With r2SCAN, we obtain for hexagonal Hf₄PbO₂ [P6₃/mmc] a shear modulus of 78 GPa and a Young's modulus of 199 GPa.

Calculations on the (210) face of cubic SrCaN [F4̄3m] with r²SCAN+rVV10 yield a surface energy of 0.74 J/m².

Calculations on orthorhombic Ti₃NbC₄ [Cmmm] with r2SCAN yield a formation energy of -0.91 eV per atom.

With r2SCAN, we obtain for orthorhombic Sr₂Pd₂Sb [Immm] a net magnetic moment of 0.00 μB per atom.

With r2SCAN, we obtain for the (101̄0) face of hexagonal Ni₅BeGe₃ [P6₃/mcm] (no spin) a work function of 4.91 eV.

Calculations on tetragonal ordered CdSe₀.₂₅S₀.₇₅ [I4̄2m] with r2SCAN yield a density of 4.95 g/cm³, an energy above competing phases of 5 meV/atom and a cohesive energy of 2.75 eV/atom.

Calculations on B2 cesium chloride with r²SCAN+rVV10 yield a density of 4.10 g/cm³, an energy above competing phases of -361 meV/atom and a cohesive energy of 3.39 eV/atom. Experiment gives it a density of 3.988 g/cm³ (CsCl type) and a cohesive energy of 3.35 eV per atom (from formation heats).

Calculations on orthorhombic tungsten diphosphide with r²SCANh yield a formation energy of -0.42 eV per atom.